DFT results

We ran DFT-PBEsol on Zn2HgMgTeSe3 in Cm, no. 8 (under biaxial strain of +3% in the (001) plane, other dimensions fixed) and found that its calculated min. direct gap is 0.655 eV.
When SbPbF7 in P-1, no. 2 is calculated with r2SCAN+rVV10, the calculated min. direct gap is 4.643 eV.
We ran revPBE0 on C26H18N4Ni in Cmc21, no. 36 (under 4 GPa) (remark: doubtful: the k-mesh, or the interpolation on it, may be too coarse) and found that its calculated min. direct gap is 2.440 eV.
When rock-salt TlCl in Fm-3m (+2% biaxial strain in the (110) plane) is calculated with GW (G0W0 from r2SCAN), the calculated min. direct gap is 3.818 eV. Measurements on unstrained TlCl (Pm-3m) find a smallest direct gap of 3.42 eV.
We ran HSE06+D3(BJ) on C10H12N2O8S2 in P-1 (at 1.5 GPa) (remark: doubtful: the cell isn't fully relaxed) and found that its calculated min. direct gap is 5.102 eV.
When n = 2 Ruddlesden–Popper Ti2Sr3O7 is calculated with DFT-HSE06, the calculated min. direct gap is 3.705 eV.
We ran revM11 on Sn2MgCl6 in C2/m, no. 12 and found that its calculated min. direct gap is 9.072 eV.
We ran DFT-r2SCAN on akimotoite (MgSiO3) in R-3 (-4.5% uniaxial strain along [1-100], other dimensions held) and found that its calculated min. direct gap is 7.629 eV. Experiment gives unstrained MgSiO3 (enstatite, Pbca) a band gap of 8.8 eV (300 K, normal-incidence specular reflectance).
We ran DFT (LDA) on C10H6Cl2N2O4 in P-1, no. 2 ((001) plane strained biaxially by +2%) and found that its calculated min. direct gap is 1.356 eV.
When zinc-blende titanium carbide is calculated with MS-B86bl, the calculated min. direct gap is 0.580 eV.
We ran DFT (LDA) on Pb5Sn2Te7 in Immm and found that its calculated min. direct gap is 0.471 eV.
When ZrHf2Ca2O8 in C2/m, no. 12 is calculated with evGW0@PBEsol, the calculated min. direct gap is 6.526 eV.